* reaction 2 Al(CH3CH(CH2)CH3)3(g) + Ni(acac)2(g) → Ni(s) + 2 Al(CH3CH(CH2)CH3)2(acac)(g) + 2 CH3C(CH2)CH3(g) + H2(g), acac: acetylacetonate: r2SCAN+rVV10//rev-vdW-DF2 (remark: this method missed its lab check, putting depositions too far uphill) electronic reaction energy -3.01 eV, reaction free energy with each gas at 1 bar (200 °C) -4.57 eV, reaction free energy with each gas at 1 bar (300 °C) -4.85 eV, reaction free energy with each gas at 1 bar (400 °C) -5.12 eV
* D0c Pt3Al: r2SCAN (remark: the lattice has imaginary phonons at 295 K in one or more functionals) lattice constant a 5.472 Å, lattice constant c 7.886 Å
* polar orthorhombic (Pca21) HfO2 with Si on 6.25% of the cation sites, (001) film, -2% biaxial strain, Hf30Si2O64 SQS cell, homogeneous polarization switching via the tetragonal phase: PBEsol (remark: not checked against measurements; the tetragonal structure is distorted) switching barrier 57.7 meV per formula unit, energy of the reversed state relative to the start, with the dopants left in place 10.2 meV per formula unit, spontaneous polarization (half the charge switched along c) 52.7 μC/cm²
* aqueous cleavage of the Si-O bond of Si(OH)3-OH by H2O2 (keeping its O-O bond), associative pathway, 3 additional explicit waters, etchant concentration 1 mol/L: PBE0-D3(BJ)/SMD//B3LYP-D4 (remark: this method missed its lab check) Gibbs energy barrier at 25 °C (largest rise from the reactants or any minimum reached first) 72.1 kJ/mol, log10 of the Eyring rate per bond in s⁻¹ (25 °C, 1 mol/L of etchant) 0.2